Calculated properties

ordered Ba₀.₅Sr₀.₅NiO₃ in Fm3̄m, no. 225 by RPA@r2SCAN (remark: doubtful: the cell and its end members may not have kept one structure) => ΔE_mix vs. Pm3̄m SrNiO₃ and Pm3̄m BaNiO₃ -14.09 meV atom⁻¹